Calculated properties

Formula  Symmetry  Functional  Remark  Result
BaCaCoN₂  C2/m, no. 12  Boltzmann equation in r²SCAN  -  off-diagonal share of κ_lat at 300 K with the r2SCAN meta-GGA 2.77 %; r2SCAN average phonon linewidth-to-frequency ratio at 300 K 2.3 %
Tb₂Mg  I4/mmm, no. 139  DFT-r2SCAN  4f moments left out  maximum on-site magnetic moment 0.21 μB; net magnetization 0.11 T; magnitude of the spin polarisation of the Fermi-level density of states 15 %
ordered MgSe₀.₂S₀.₈  I4/mmm, no. 139  derived from AMSET without the carriers' screening of phonons (r²SCAN's bands fitted to HSE06's, with spin-orbit coupling), and from the phonons' Boltzmann equation (r²SCAN+rVV10)  -  figure of merit zT at 300 K and optimal hole doping, with κ_l from first principles 0.013
NbNiSi₂  P4/nmm, no. 129  DFT-r2SCAN  -  modulus of rigidity (G) 124 GPa; modulus of elasticity 304 GPa
ZnInGaO4  R3m  strained cells' levels (r²SCAN, without spin-orbit coupling)  -  electron deformation potential 5.9 eV
rhombohedral bismuth ferrite  R3c, no. 161  DFT-HSE06  -  calculated E_gap 3.55 eV
BeZnSi2P4  I-4  r²SCANh  -  net spin moment 0.00 μ_B/atom
HgZn₂Te₃  Cc, no. 9  r²SCAN's bands fitted to HSE06's (with spin-orbit coupling)  -  bandgap of the input band structure (HSE06 with SOC) 1.14 eV